DFT results

GGA-PBE predicts that TiCo [Pm-3m] (remark: doubtful) has a spin polarisation near the Fermi level of 35.14 %.
GGA-PBEsol predicts that a thin film exposing the (010) face of FeCo (~8 Å slab cut parallel to the {110} planes of the cubic parent structure) has a spin polarisation near the Fermi level of -67.31 % and a maximum site-projected spin moment of 2.839 μ_B.
GGA-PBE predicts that Ag_Co in half-Heusler CoMnSb [F4̄3m] (1 out of 8) (remark: doubtful: the average over energy may be far from the value at the Fermi level itself, and can even change the other way) has a spin polarisation near the Fermi level of 59.15 %.
GGA-PBEsol gives the Fe₂RbAs₂(1 0 1) surface [I4/mmm] (7.2 Å slab) (remark: doubtful) a spin polarisation near the Fermi level of -52.40 %.
DFT-LDA predicts that the Mn₃S₂Se(0 1 0) surface [Immm] (4.9 Å slab) has a spin polarisation near the Fermi level of -0.90 % and a maximum site-projected spin moment of 3.448 μ_B.
GGA-PBEsol gives the (11-20) surface of RhCo [P-6m2] (5.2 Å film) a spin polarisation near the Fermi level of -34.73 % and a maximum site-projected spin moment of 2.017 μ_B.
AM05 gives the Ni₂Fe(1 1 0) surface [I4/mmm] (3.6 Å slab) (remark: doubtful) a spin polarisation near the Fermi level of -66.83 %.
GGA-PBEsol gives ZnCeSbO [P4/nmm] a spin polarisation near the Fermi level of 96.36 % and a maximum site-projected spin moment of 0.864 μ_B.
GGA-PBEsol predicts that the CoFeB(1 1 0) surface [Fmmm] (7.1 Å slab) has a spin polarisation near the Fermi level of -33.83 % and a maximum site-projected spin moment of 2.667 μ_B.
GGA-PBEsol gives ZnCo₄La [P6̄m2] a spin polarisation near the Fermi level of -62.74 % and a maximum site-projected spin moment of 1.391 μ_B.
PW91 gives a thin film exposing the (001) face of Al₁₂Ta (~8 Å thick, outermost Al replaced by Ti) a spin polarisation near the Fermi level of 17.32 % and a maximum site-projected spin moment of 0.473 μ_B.
DFT-LDA gives the AlCo(112̄0) surface [P6̄m2] (6.8 Å slab) (remark: doubtful) a spin polarisation near the Fermi level of -35.76 %.
RPBE gives CrFeS2 [P-3m1] (remark: doubtful: the average over energy may be far from the value at the Fermi level itself, and can even change the other way) a spin polarisation near the Fermi level of -75.07 %.
DFT-LDA gives Co₄NbTa [F4̄3m] (remark: doubtful: the average over energy may be far from the value at the Fermi level itself, and can even change the other way) a spin polarisation near the Fermi level of -0.42 %.
LAK predicts that W₃ReS₆Se₂ [P3m1] has a spin polarisation near the Fermi level of 83.37 % and a maximum site-projected spin moment of 1.067 μ_B.
GGA-PBEsol gives the MnFe(1 1 0) surface [Pm3̄m] (5.9 Å slab) a spin polarisation near the Fermi level of 25.42 %.
GGA-PBE predicts that Ge_As in Co₂CaAs₂ [I4/mmm] (x_Ge = 10%) (remark: doubtful: the average over energy may be far from the value at the Fermi level itself, and can even change the other way) has a spin polarisation near the Fermi level of 8.96 %.
rev-vdW-DF2 gives Ru₄Mn₈SiGe₃ [P4̄3m] (remark: doubtful: the average over energy may be far from the value at the Fermi level itself, and can even change the other way) a spin polarisation near the Fermi level of 72.04 %.
GGA-PBEsol gives a thin film exposing the (110) face of AgLi (~13 Å thick, outermost Li replaced by Ti) a spin polarisation near the Fermi level of 19.30 % and a maximum site-projected spin moment of 0.462 μ_B.
vdW-DF-cx gives the (111) surface of L12 Pt3Fe [Pm-3m] (8.9 Å film) (remark: not the ground state) a spin polarisation near the Fermi level of -22.57 % and a maximum site-projected spin moment of 3.209 μ_B.
GGA-PBE gives pseudobrookite TiFe₂O₅ (remark: not the ground state) a spin polarisation near the Fermi level of -10.44 % and a maximum site-projected spin moment of 3.727 μ_B.
GGA-PBEsol gives Co₃NbTa₂Ge₂Si [Amm2] a spin polarisation near the Fermi level of -3.64 %, a maximum site-projected spin moment of 0.338 μ_B and a Nb₃Co₃Ge₂Si–Ta₃Co₃Ge₂Si mixing energy (P6̄2m endmembers as reference) of -1.408 meV atom⁻¹.
GGA-PBEsol gives Zr substituting for Cr in HfCr3N4 [Pm-3m] (1 in 12) (remark: not the ground state) a spin polarisation near the Fermi level of 34.27 % and a maximum site-projected spin moment of 2.312 μ_B.
DFT-LDA predicts that the full-Heusler Co₂MnSi(1 1 0) surface (3.9 Å slab) (remark: doubtful) has a spin polarisation near the Fermi level of 15.05 %.
r²SCAN predicts that the FeNi(112̄0) surface [P6̄m2] (6.2 Å slab) (remark: doubtful) has a spin polarisation near the Fermi level of -59.53 %.
GGA-PBEsol predicts that the rutile CrO₂(0 0 1) surface [P4₂/mnm] (7.2 Å slab) (remark: doubtful: the average over energy may be far from the value at the Fermi level itself, and can even change the other way) has a spin polarisation near the Fermi level of 83.12 %.
GGA-PBE gives Pt_Ru in AlNiFeRu [F4̄3m] (1 out of 8) (remark: doubtful: the average over energy may be far from the value at the Fermi level itself, and can even change the other way) a spin polarisation near the Fermi level of -47.31 %.
r²SCAN predicts that a sheet of HfVS4 [C2/m] (1 layer) has a spin polarisation near the Fermi level of 89.76 % and a maximum site-projected spin moment of 1.142 μ_B.
GGA-PBEsol predicts that Ni substituting for Co in Fe3Co [Pmma] (25% Ni) has a spin polarisation near the Fermi level of -16.20 %, a total magnetization of the cell of 35.47 μ_B and a maximum site-projected spin moment of 2.639 μ_B.
GGA-PBEsol gives a thin film exposing the (112̄0) face of CuAl (~8 Å thick, outermost Al replaced by Co) a spin polarisation near the Fermi level of -22.02 % and a maximum site-projected spin moment of 0.746 μ_B.
DFT-LDA predicts that the L12 FeNi₃(1 1 1) surface (4.0 Å slab) (remark: doubtful) has a spin polarisation near the Fermi level of -74.31 %.
GGA-PBEsol predicts that the fct PtCo(1 1 0) surface (11.3 Å slab) (remark: doubtful) has a spin polarisation near the Fermi level of -72.67 %.